Within PBE, a (110) slab of tin(IV) sulfide (I-42d) (10.9 Å slab) is found to have an ionization potential (IP) of 6.57 eV. As measured, SnS2 (P-3m1) has an ionisation energy of 6.54 eV.
Within LDA, a sheet of ordered Cd0.5Zn0.5Cl2 (P2/m) (1 monolayer) is found to have an electron affinity (EA) of 4.30 eV.
A sheet of YOI (P4/nmm) (1 layer) was studied in vdW-DF-C09, where its computed E_gap equals 3.48 eV.
Within HSE06@PBE, a (010) slab of Al4P2AsSb (Cm) (10.1 Å slab) is found to have a computed direct gap Eg,dir of 1.540 eV.